Calculated properties

amorphous MoO3 with 4.1 OH per nm² (a model of molybdenum's native oxide), reaction Ru(tmm)(CO)3 → Ru(tmm)(CO)2* + CO (Ru(tmm)(CO)3 = tricarbonyl(trimethylenemethane)ruthenium) at a full inhibitor layer of pyridine (bound by pyridine → C5H4N* + H*; 2.0 per nm²), 1.46 nm² cell by HSE06-D3(BJ)//r2SCAN+rVV10 (remark: not checked against measurements; a structure isn't fully relaxed; its electronic state is in doubt; one patch of a glass that a learned potential made) → surface reaction barrier starting from the adsorbed state 1.85 eV
clean TiN(100) surface, reaction [C5H7O2]* + RuCpEt(CO)2 → [C5H7O2]Ru(C5H5)Et(CO)* + CO (RuCpEt(CO)2 = dicarbonyl(cyclopentadienyl)(ethyl)ruthenium) at a full inhibitor layer of acetylacetone (enol) (bound by Hacac → C5H7O2* + ½ H2; 3.4 per nm²), less one molecule per cell,, 1.78 nm² periodic slab model by r2SCAN+rVV10 (remark: not checked against measurements; from a constrained structure, not a true saddle; its electronic state is in doubt; other bonds change too) → surface reaction barrier starting from the adsorbed state 3.30 eV
amorphous HfO2 with 6.7 OH per nm², carrying the product of Ru(dmbd)(CO)3 → Ru(dmbd)(CO)2* + CO, reaction Ru(dmbd)(CO)2* + H2 → RuH(CO)2(dmbd·H)*, 1.19 nm² cell by rev-vdW-DF2//r2SCAN+rVV10 (remark: not checked against measurements; one patch of a glass that a learned potential made; the precursor's own reaction is doubtful) → surface reaction barrier starting from the adsorbed state 1.58 eV, ΔE‡ relative to the separated reactants 1.48 eV, ΔEr for forming the adsorbed products from the non-interacting reactants -0.46 eV
Cu(100) with 0.5 ML Cl in fourfold hollows, c(2×2), reaction HfCl4 → HfCl4 (which only trades Cl with the surface, and is left with no bond to it), 1.01 nm² periodic slab model by RPBE//r2SCAN+rVV10 (remark: r2SCAN+rVV10 missed its lab check on barriers) → surface reaction barrier starting from the adsorbed state 1.69 eV, ΔE‡ relative to the separated reactants 2.02 eV